{"formula": "AgHg", "sg": "Pnma", "xc": "r²SCAN", "net magnetic moment μ [Bohr magnetons per atom]": 0.0}
{"formula": "Na3Lu2(PO4)3", "sg": "C2/c", "xc": "r²SCAN", "net magnetic moment μ [Bohr magnetons per atom]": 0.0}
{"formula": "Sm3GeC", "sg": "Pm-3m", "xc": "r²SCAN", "remark": "4f moments left out", "net magnetic moment μ [Bohr magnetons per atom]": 0.0}
{"formula": "KLuMg(CN2)F4", "sg": "Pnma", "xc": "r²SCAN", "net magnetic moment μ [Bohr magnetons per atom]": 0.0}